First-principles data

## Y16Al15RuO48 (space group P-1)
r2SCAN0 results
calculated band gap: 3.6 eV

## SnPt2Y (space group P63/mmc, no. 194), neutral yttrium monovacancy (VY)
r2SCAN meta-GGA results
total magnetic moment change ΔM upon vacancy formation: 0.00 μB

## GaPrO3 (space group Pnma, no. 62)
r2SCAN meta-GGA results
average volume per atom: 12 Å³ per atom

## Hf15PtC8N8 (space group P1)
r2SCAN meta-GGA results
total magnetic moment per atom: 0.0 μB/atom

## PtTi3C2 (space group P63/mmc, no. 194)
r2SCAN meta-GGA results
ρ_calc: 8.27 g cm⁻³
energy relative to competing phases: 36 meV/atom
atomization energy per atom: 6.78 eV/atom
D(E_F): 0.58 per eV per atom

## MnH2P2O7 (space group C2/c, no. 15)
r2SCAN+U results
rigidity modulus: 34 GPa
Young's modulus E: 86 GPa

## orthorhombic Mn2Ca3O7 (space group Cmc21, no. 36)
r2SCAN meta-GGA results
relative area of the most exposed facet family in the Wulff construction: 40 %
⟨γ⟩_Wulff: 1.158 J m⁻²

## (11-20)-oriented MnN surface (space group R3m, no. 160), slab: large
the study of adsorption in HSE06+D4 (starting from r2SCAN's structures) results
H adsorption energy (HSE06+D4): -1.35 eV